* GeS2 [P42/nmc, #137], P atom occupying a S lattice site: r2SCAN+rVV10 with HSE06 band edges unpaired electrons (charge +1) 0.00, unpaired electrons (charge 0) 1, unpaired electrons (charge -1) 0.00
* Ca2Zr3O8 [C2/m], interstitial Zr: r2SCAN with HSE06 band edges (remark: further charges may be stable) unpaired electrons (charge +4) 0.00, unpaired electrons (charge +3) 1, unpaired electrons (charge +1) 1, unpaired electrons (charge 0) 0.00
* InAlP2 [P-4m2], P vacancy: r2SCAN with HSE06 band edges unpaired electrons (charge +3) 0.00, unpaired electrons (charge +1) 0.00, unpaired electrons (charge 0) 1, unpaired electrons (charge -1) 0.00, unpaired electrons (charge -2) 1
* Sr2CaMoO6 [P21/c], Mo vacancy: r2SCAN with HSE06 band edges unpaired electrons (charge -4) 0.00, unpaired electrons (charge -6) 0.00
* HfZrO4 [Cmmm, #65], interstitial Zr: r2SCAN with HSE06 band edges (remark: further charges may be stable) unpaired electrons (charge -4) 0.00
* RbGaCr2O8 [C2/m], interstitial H: r2SCAN with HSE06 band edges unpaired electrons (charge +1) 0.00, unpaired electrons (charge 0) 1, unpaired electrons (charge -1) 2
* Mg6ZrO8 [Fm-3m], Mg on Zr's site: r2SCAN with HSE06 band edges (remark: further charges may be stable; The perfect crystal gains by a distortion that a defect or a carrier set off in another calculation, so it is probably unstable at 0 K, and these numbers are for the undistorted form) unpaired electrons (charge -1) 1, unpaired electrons (charge -2) 0.00
* Sr3Al2As4 [C2/c], Cr on Al's site: r2SCAN+rVV10 with HSE06 band edges (remark: further charges may be stable) unpaired electrons (charge +1) 2, unpaired electrons (charge 0) 3, unpaired electrons (charge -1) 4, unpaired electrons (charge -2) 5
* TiGeO4 [Cmmm, #65], Ge-on-Ti antisite: r2SCAN with HSE06 band edges unpaired electrons (charge +1) 1, unpaired electrons (charge 0) 0.00
* K3AlP2 [P-1], P vacancy, site 2i at 0.41 0.41 0.96: r2SCAN+rVV10 with HSE06 band edges (remark: further charges may be stable) unpaired electrons (charge +3) 0.00, unpaired electrons (charge +2) 1, unpaired electrons (charge +1) 0.00
* Be2Si2As3P [C2], P vacancy: r2SCAN with HSE06 band edges unpaired electrons (charge +1) 0.00, unpaired electrons (charge 0) 1, unpaired electrons (charge -1) 0.00
* KLaTe2 [R-3m, #166], K vacancy defect: r2SCAN+rVV10 with HSE06 band edges (remark: further charges may be stable) unpaired electrons (charge 0) 1, unpaired electrons (charge -1) 0.00